DFT results

Within r2SCAN, Sn$_{6}$SiO$_{8}$ in F$\bar{4}$3m is found to have a calculated Kane energy parameter of the lowest vertical band-to-band transition of 0.01 eV.
Within r2SCAN+D4, GaGeSe in R$\bar{3}$m is found to have a calculated Kane energy parameter of the lowest vertical band-to-band transition of 2.60 eV.
Within r2SCAN, HfTiSn$_{2}$O$_{6}$ in R3m (gap: HSE06, wavelength: 589, thickness: 500) is found to have a calculated Kane energy parameter of the lowest vertical band-to-band transition of 0.35 eV.
Within r2SCAN+rVV10, ordered In$_{1.2}$Ga$_{0.8}$Te$_{5}$ in P4/m is found to have a calculated Kane energy parameter of the lowest vertical band-to-band transition of 1.09 eV.
SrCuO2 in Cmcm was studied in r2SCAN+U, where its calculated Kane energy parameter of the lowest vertical band-to-band transition equals 0.00 eV, its calculated offset of the absorption edge above E$_{g}$ equals 0.06 eV, its Δn(589 nm) equals 1.309 and its real refractive index (589 nm) equals 2.68.
Within r2SCAN+rVV10, Na3Cu3SeS2 in Cmcm is found to have a calculated Kane energy parameter of the lowest vertical band-to-band transition of 3.36 eV.
MnWO4 (manganese tungstate) in P2/c (gap: HSE06, wavelength: 193, thickness: 500) was studied in r2SCAN, where its calculated Kane energy parameter of the lowest vertical band-to-band transition equals 0.18 eV.
Within r2SCAN, Fe$_{2}$CoAs$_{2}$P$_{4}$ in P2$_{1}$/c (gap: HSE06, wavelength: 248, thickness: 500) is found to have a calculated Kane energy parameter of the lowest vertical band-to-band transition of 0.00 eV.
LiMgGa$_{2}$AlTe$_{4}$ in P2$_{1}$/c was studied in r2SCAN+rVV10, where its calculated Kane energy parameter of the lowest vertical band-to-band transition equals 0.72 eV.
cubic Sc$_{2}$O$_{3}$ in Ia$\bar{3}$ (gap: HSE06, wavelength: 589, thickness: 500) was studied in r2SCAN, where its calculated Kane energy parameter of the lowest vertical band-to-band transition equals 0.00 eV.
Within r2SCAN, CdZnAs4 in F222 is found to have a calculated Kane energy parameter of the lowest vertical band-to-band transition of 3.40 eV.
Si$_{3}$O$_{2}$F$_{6}$ in C2/c was studied in r2SCAN, where its calculated Kane energy parameter of the lowest vertical band-to-band transition equals 3.13 eV.
Within r2SCAN, Ga5As5H5I2BrCl2 in P3m1 is found to have a calculated Kane energy parameter of the lowest vertical band-to-band transition of 0.87 eV.
K$_{4}$BaU$_{3}$O$_{12}$ in Fmm2 was studied in r2SCAN+rVV10, where its calculated Kane energy parameter of the lowest vertical band-to-band transition equals 0.00 eV.
InAlTe$_{2}$IBr in P3m1 was studied in r2SCAN+rVV10, where its calculated Kane energy parameter of the lowest vertical band-to-band transition equals 1.39 eV.
Ta2V4O9 in P321 was studied in r2SCAN+U, where its calculated Kane energy parameter of the lowest vertical band-to-band transition equals 0.06 eV, its calculated offset of the absorption edge above E$_{g}$ equals 0.05 eV, its Δn(589 nm) equals 0.351 and its real refractive index (589 nm) equals 3.45.
Within r2SCAN+rVV10, NdAsSe in Amm2 (gap: HSE06, wavelength: 589, thickness: 500) (remark: 4f levels left out) is found to have a calculated Kane energy parameter of the lowest vertical band-to-band transition of 0.19 eV.
Within r2SCAN+U, MgFeScO$_{4}$ in P4$_{1}$22 (gap: HSE06, wavelength: 193, thickness: 500) is found to have a calculated Kane energy parameter of the lowest vertical band-to-band transition of 0.00 eV.
HgIn$_{2}$Te$_{4}$ in P2$_{1}$2$_{1}$2$_{1}$ was studied in r2SCAN+rVV10, where its calculated Kane energy parameter of the lowest vertical band-to-band transition equals 2.72 eV and its calculated offset of the absorption edge above E$_{g}$ equals 0.20 eV.
ordered Zr$_{0.25}$Ti$_{0.75}$O$_{2}$ in P2/c (gap: HSE06, wavelength: 589, thickness: 500) was studied in r2SCAN, where its calculated Kane energy parameter of the lowest vertical band-to-band transition equals 0.00 eV.
LiGaSi$_{2}$SeS in P$\bar{3}$m1 was studied in r2SCAN+rVV10, where its calculated Kane energy parameter of the lowest vertical band-to-band transition equals 0.00 eV.
Within r2SCAN+rVV10, Li$_{2}$Sr$_{4}$Ca$_{7}$Si$_{4}$S$_{14}$ in P$\bar{3}$m1 is found to have a calculated Kane energy parameter of the lowest vertical band-to-band transition of 1.59 eV.
Within r2SCAN, Mg$_{2}$AsI$_{6}$Br in P$\bar{3}$ is found to have a calculated Kane energy parameter of the lowest vertical band-to-band transition of 0.00 eV.
Ag$_{2}$HgSiSe$_{3}$S in Cm was studied in r2SCAN+rVV10, where its calculated Kane energy parameter of the lowest vertical band-to-band transition equals 1.34 eV.
K$_{2}$ReN$_{3}$ in Cmcm was studied in r2SCAN, where its calculated Kane energy parameter of the lowest vertical band-to-band transition equals 0.03 eV and its calculated offset of the absorption edge above E$_{g}$ equals 0.44 eV.
CsB$_{3}$Se$_{5}$ in P2$_{1}$2$_{1}$2$_{1}$ was studied in r2SCAN+rVV10, where its calculated Kane energy parameter of the lowest vertical band-to-band transition equals 0.00 eV.
CsYP2Se6 in P312 was studied in r2SCAN+rVV10, where its calculated Kane energy parameter of the lowest vertical band-to-band transition equals 0.04 eV.
Within r2SCAN+rVV10, Zn$_{4}$Sn$_{2}$SeS$_{3}$Cl$_{8}$ in Pm is found to have a calculated Kane energy parameter of the lowest vertical band-to-band transition of 0.03 eV.
Within r2SCAN, La$_{3}$Ge$_{6}$N$_{11}$ in P4bm (gap: HSE06, wavelength: 589, thickness: 500) is found to have a calculated Kane energy parameter of the lowest vertical band-to-band transition of 0.01 eV.
Ta$_{2}$O$_{3}$Cl$_{3}$ in Pmmm (gap: G0W0, wavelength: 589, thickness: 500) was studied in r2SCAN, where its calculated Kane energy parameter of the lowest vertical band-to-band transition equals 0.00 eV.
Sc$_{3}$MoN$_{4}$ in P2/c (gap: HSE06, wavelength: 589, thickness: 500) was studied in r2SCAN, where its calculated Kane energy parameter of the lowest vertical band-to-band transition equals 0.00 eV.
Fe4O5 in Cmcm was studied in r2SCAN+U, where its calculated Kane energy parameter of the lowest vertical band-to-band transition equals 0.00 eV, its calculated offset of the absorption edge above E$_{g}$ equals 0.11 eV, its Δn(589 nm) equals 0.706 and its real refractive index (589 nm) equals 2.44.